Simulation summary

| Compound | System | Method | Remark | Result |
|---|---|---|---|---|
| gas-phase dissociation Ru(NH2)(hfac)(CO)2 → Ru(hfac)(CO)2 + NH2 | hfac: hexafluoroacetylacetonato | r2SCAN-D4//ωB97X-D3(BJ) | not checked against measurements | bond cleavage energy at 0 K 2.23 eV |
| rock-salt magnesia | complex of a F-for-O substitution and a N-for-O substitution (FO–NO), charge +1, spin 1/2, about C2 symmetry, nucleus: Mg with 4 O at 2.02 to 2.10 Å, 1 N at 2.10 Å and 1 F at 2.25 Å, 2.1 Å from the atom with the most spin, mean of 2 alike | PBEsol on HSE06 geometries | the isotropic part lacks core polarization | isotropic HFCC of magnesium-25 3.11 MHz; b(²⁵Mg) = (A∥ − a)/2 -0.31 MHz |
| α-quartz SiO2(10-10) with 7.6 vicinal silanols per nm² | band of the O-H stretch of hydrogen-bonded OH bonded to Si (3 modes per cell) at the reacting site before the step O-H* + HfCl4 → O-HfCl3* + HCl, computational cell 1.3 nm² in area | r2SCAN+rVV10 | - | mean length of the bonds involved in the stretch 0.981 Å; Cartesian interatomic force constant along the bond 40.5 eV/Å²; d_HB(H···O) 1.74 Å |
| substitutional carbon (C_O) with additional fluorine near the a-SiO2/a-InGaZnO4 heterointerface | z = 1.7 Å into amorphous InGaZnO4, with z = 0 at interface 1 | DFT-r2SCAN | one site in one model; includes a wider rearrangement of the stack; not checked against measurements | binding energy of F relative to a free F atom (positive if bound), charge state +2 before and after binding 2.42 eV; binding energy of F relative to a free F atom (positive if bound), charge state +1 before and after binding 3.34 eV |
| Si(100)-(2×1):H,NH2 with one of each on every dimer and all NH2 along the same edge of the row | surface Si atom (bonded to N and 2 Si, and to O of the adsorbate; 1.6 Å below the adsorbate-free surface's top heavy atom) beside reacted N2O (split into N2 (with no bond to the surface) and O (on Si)), surface coverage 0.85 nm⁻² | HSE06 ΔSCF on r2SCAN+rVV10 geometries | other products may be lower | Si 2p3/2 binding energy (referenced to the vacuum level of the adsorbate-free surface, calibrated to one measured line) 104.76 eV; silicon 2p3/2 core-electron binding energy shift (ΔCEBE) from the same level in the substrate 1.40 eV |
| P21/c ZrO2 | ε_xx = ε_yy = -1% referred to the polar phase's (011) plane, this phase's own lowest-energy orientation | DFT (LDA) | not checked against measurements | energy relative to the polar o-phase (Pca2_1) film 23.2 meV per formula unit |
| cubic boron nitride | Ni-for-B substitution (NiB), charge -1, spin 1, about Cs symmetry, nucleus: N with 3 B at 1.49 to 1.51 Å and 1 Ni at 1.81 Å, 1.81 Å from the atom with the most spin | r2SCAN on HSE06 geometries | - | C_Q(¹⁴N) -1.61 MHz; local spin population from Voronoi analysis 0.112 electrons |
| InGaZnO4 (amorphous, quench rate = 3 K/ps) | Ga atom (bonded to 4 O; 3.92 Å from the defect) at an O vacancy holding two H (charge +2; as one H on metal and a hydroxyl; the missing O was bonded to 2 In and 2 Zn; nearest metals In at 2.1 Å, In at 2.1 Å, Zn at 2.2 Å, Zn at 2.5 Å and Ga at 3.4 Å) | DFT-r2SCAN | not checked against measurements; a learned potential made the glass; without the cell's charged background, about 0.2 eV higher per unit of positive charge; with the core hole its sign may differ | Ga 1s XPS binding energy shift (initial-state approximation) referenced to the mean of all Ga sites in the defect-free film 0.29 eV; initial-state gallium 1s core-electron binding energy minus that of the same atom without the defect 0.19 eV |